Computed values

Within PBE+D3(BJ), BiSbTe2 (space group P3m1) (+1.2% uniaxial strain along [1-100]) is found to have an avg. transverse strain εT of -0.386 %. Fe2Pt3Ni3 (space group P-4m2) (-2% biaxial strain in the (001) plane) was studied in EAM (force field), where its V/N equals 12.0 Å³/atom. LaIn3 (space group Pm-3m) was studied in CHGNet 0.3.0 (machine-learned potential), where its V/N equals 27.5 Å³/atom. HfW2CN2 (space group P3m1) (at 3 GPa) was studied in r2SCAN meta-GGA, where its V/N equals 10.7 Å³/atom.